Calculations on a ferroelectric o-phase (Pca21) Hf0.5Zr0.5O2 (001) layer between two grounded Ti-terminated TiN (111) contacts (8 cation planes thick, ordered alloy, rock-salt TiN strained to fit the film, single domain, polarization counted from cubic fluorite, with Ge in place of all the outermost cations at its top interface, polarized away from the top interface, at the interface that the polarization points toward) with r2SCAN+rVV10 (remark: not checked against measurements; an interface reacted; the film became distorted at an interface; the film reconstructed here) yield an areal density of contacts from the film's O to the electrode's Ti of 22.7 per nm², a shortest length of contacts from the film's O to the electrode's Ti of 2.08 Å, a mean length of contacts from the film's O to the electrode's Ti of 2.18 Å, an areal density of contacts from the film's Hf to the electrode's Ti of 12.6 per nm², a shortest length of contacts from the film's Hf to the electrode's Ti of 2.88 Å and a mean length of contacts from the film's Hf to the electrode's Ti of 3.29 Å.